Calculated properties

At the r²SCAN level, C on As's site next to C on As's site in cubic BAs (F-43m) (charge 0, Cs symmetry, atom: the defect's C with the shorter distance to its nearest B, with 4 B as neighbours) (remark: the structure may be metastable in r2SCAN; a nearby empty level may soften the modes too much; further local modes may be missing) shows an on-site force constant along the stiffest axis (all other atoms fixed) of 26.1 eV/Å², a middle eigenvalue of the on-site force-constant matrix with all other atoms held fixed of 18.0 eV/Å² and a smallest eigenvalue of the on-site force-constant matrix with all other atoms held fixed of 11.4 eV/Å².
At the HSE06-D3(BJ)//r²SCAN+rVV10 level, the reaction P (second layer) + Ge (top layer) → P (top layer) + Ge (second layer) (direct exchange between the top two layers; the two bonded atoms swap places directly, with no adatom or vacancy to help) on clean Ge(001)-(2×1) (2.56 nm² cell) (remark: not checked against measurements; its electronic state is in doubt; the reference surface relaxed to a lower form) shows an activation energy of 1.75 eV.
According to r²SCAN, ZnO (P63mc) with As on 1.39% of the Zn sites (5.9×10²⁰ cm⁻³) (periodic array of neutral dopants, at the undoped r2SCAN lattice, site symmetry m, no spin-orbit coupling) (remark: the same calculation in HSE06 missed its lab check; another form is close in energy, and other methods may prefer it) has a computed carrier-induced bandgap shift at matched electron density (undoped host, uniform neutralising background) of -0.012 eV, a blue shift of the absorption edge of the undoped host at the same electron concentration in jellium of 0.947 eV, an electron optical mass in the jellium-doped pure host at equal carrier density of 0.395 m_e and an unscreened ħω_p (undoped host, same electron count, jellium background) of 1.43 eV.
At the r²SCAN+rVV10 level, one Hf atom on free-standing monolayer 1H-WSe2 with a vacancy of one W and three of its Se neighbours (cut from the upper face) (where it lands from below) (remark: this method missed its lab check) shows a h above the central plane of the sheet of -0.10 Å.
According to r²SCAN+rVV10, the band of the umbrella of CH3 bonded to N (mixed with the antisymmetric deformation of CH3 bonded to Si; 2 modes per cell) at the reacting site after the step SiMe3(NMe2) → SiMe3* + NMe2* on bare InAs(110) (1.6 nm² cell) (remark: the product may have lower forms) has a mean harmonic wavenumber weighted by IR intensity of 1426 cm⁻¹ and a harmonic frequency ω of the deuterated analog (D for H) of 1078 cm⁻¹.
At the r²SCAN level, a Ga atom (bonded to 4 O; 2.27 Å from the defect) at an O vacancy (charge +2; the missing O was bonded to 2 Ga and 1 Zn; nearest metals Ga at 1.7 Å, Ga at 2.3 Å, Zn at 2.5 Å, Ga at 3.4 Å and Zn at 3.7 Å) in a-InGaZnO (In:Ga:Zn = 2:3:1) (remark: such values missed their lab check; a learned potential made the glass; includes a lasting rearrangement of the glass) shows a ⁷¹Ga QCC (C_Q) of -22.0 MHz and an electric field gradient asymmetry parameter of 0.65.
According to PBEsol, Ru substituting for Sc at the coincidence interface of Al3Sc(111) with O-terminated α-quartz SiO2(0001) (one solute atom per 0.87 nm², matched at 3:4 surface cells, rotated by 30°, SiO2 strained by 1.7% and 1.7%) (remark: not checked against measurements; an idealized interface, with no sites tried inside the SiO2; the partner has distorted; a lower structure may exist; the solute relaxes over 1 Å off that site) has a lowest segregation energy, referenced to a substitutional site in bulk Al₃Sc (negative values favour segregation) of -0.79 eV.
At the HSE06 on r²SCAN geometries level, an O atom (bonded to 3 In and 1 Ga; 3.97 Å from the defect) at interstitial H (charge -1; as a hydroxyl; nearest metals Ga at 2.3 Å, Zn at 2.6 Å, In at 2.7 Å, Ga at 2.7 Å and Ga at 3.0 Å) in a-InGaZnO (In:Ga:Zn = 3:2:1) (remark: such values missed their lab check; a learned potential made the glass; it may ionize in a larger cell; metals trap two of the electrons, and in HSE06 such forms are almost never as stable as charge +1) shows a C_Q(¹⁷O) of 2.94 MHz.
At the r²SCAN+rVV10 level, the band of the O-H stretch of weakly hydrogen-bonded OH bonded to Si (one mode per cell) at the reacting site before the step Ta-O-H* + HfCl4 → Ta-O-HfCl3* + HCl (earlier: TaCl5 binds at O-H and loses Cl as HCl, then H2O replaces the grafted group's Cl with OH, releasing HCl (four times)) on α-cristobalite SiO2(101) with 4.9 single silanols per nm² (1.6 nm² cell) (remark: not checked against measurements) shows an absolute IR intensity A per cell (E-field perpendicular to the surface) of 16 km/mol.
At the RPBE//rev-vdW-DF2 level, the dissociation of adsorbed SiH₃Cl into adsorbed SiH₂Cl and adsorbed H on the Si-terminated (011) surface of PtSi (b < a < c setting) precovered with 15.8 Si per nm² (1.58 nm² cell) (remark: the surface itself rearranges; the layer rearranges into a lower form than its reference; an adsorbed state may be short-lived; the search may have missed a lower arrangement of the layer) shows an activation barrier for the back reaction starting from separately adsorbed products of 1.61 eV.
According to LDA, Y-doped polar orthorhombic HfO₂ (Pca2₁) with Y on 6.25% of cation sites and charge-compensating vacancies on 1.56% of O sites (clamped to the polar phase's (001) plane at 0% biaxial strain, in its own lowest orientation, one quasi-random Hf30Y2O63 cell) (remark: not checked against measurements) has a film energy relative to the polar orthorhombic phase (Pca2_1) film of 0.0 meV per formula unit.
At the optB88-vdW//rev-vdW-DF2 level, SiH on the mixed silicon/titanium-terminated Ti₅Si₃ (0001) surface (remark: the same calculation in rev-vdW-DF2 missed its lab check; the program warned about an electronic state) shows a ΔEf [SiH₄(g)/H₂(g) reference] of -0.80 eV.